DFT results

Formula	Space group	Case	Method	Result
NbMoCSi	No. 160	-2.4% (112̄0) biaxial strain	r2SCAN	electronic DOS in a window of about ±0.2 eV centered on the Fermi energy 0.737 states/eV per atom; average Fermi velocity 3.838 10⁵ m/s; ΔE vs. the undeformed cell 12.60 meV atom⁻¹; mean biaxial stress (tension positive) -6.517 GPa
PtAs₂O₆	No. 162	-	PBE	electronic DOS in a window of about ±0.2 eV centered on the Fermi energy 0.365 states/eV per atom
Sr₂ZrCAs₄	No. 12	-	r2SCAN	electronic DOS in a window of about ±0.2 eV centered on the Fermi energy 0.475 states/eV per atom
Co₄Al₃Si (cobalt aluminum silicide)	No. 146	+0.8% (0001) biaxial strain	r2SCAN	electronic DOS in a window of about ±0.2 eV centered on the Fermi energy 0.677 states/eV per atom; spin polarization near the Fermi level -43.47 %; maximum site-projected spin moment 0.816 Bohr magnetons